First-principles data

PBE+U predicts that CdMnV₂O₆ [Pmma, no. 51] has a net moment of 0.7 μB/atom. r²SCAN+rVV10 gives CdPd₂Te₃ [P3̄m1, no. 164] a net moment of 0.0 μB/atom. r²SCAN+U predicts that NiCoMn₂O₆ [R3, no. 146] has a net moment of 0.1 μB/atom. r²SCAN+D4 predicts that Mo₃S₄Br₄ [R3m, no. 160] has a net moment of 0.0 μB/atom. r2SCAN gives Be(CN)₂ [P4̄3m, no. 215] a net moment of 0.0 μB/atom. PBE gives K₂NaTlAs₂ [Ibam, no. 72] a net moment of 0.0 μB/atom. PBE gives SrSi2 [P4332] a net moment of 0.0 μB/atom. r2SCAN predicts that ScIrS3 [R-3] has a net moment of 0.0 μB/atom. r²SCAN+U predicts that La₂FeGaO₆ [P2₁/c, no. 14] has a net moment of 0.0 μB/atom. r2SCAN predicts that YbCoIn5 [P4/mmm] has a net moment of 0.0 μB/atom. r2SCAN predicts that ZrPtBe [Pnma] has a net moment of 0.0 μB/atom. r²SCAN+rVV10 gives N4Te3 [Fm-3m] a net moment of 0.0 μB/atom. r²SCAN+U gives Ba₂NdMoO₆ [P1̄, no. 2] (remark: 4f moments left out) a net moment of 0.0 μB/atom. r2SCAN predicts that SrGeN2 [Pna21] has a net moment of 0.0 μB/atom. PBE predicts that Ce₂Co₃Ni [R3̄m, no. 166] has a net moment of 0.0 μB/atom. r²SCAN+rVV10 gives SrIn2S4 [Cmcm] a net moment of 0.0 μB/atom.